Q: What does GGA-PBEsol give for Cl substituting for Al at the Σ3 (112)[1-10] symmetric tilt grain boundary in CsCl-type RhAl (one solute atom per 0.87 nm²) (remark: not checked against measurements)?
A: The segregation energy from a substitutional site in bulk RhAl (negative if bound) (most stable site) is -0.65 eV.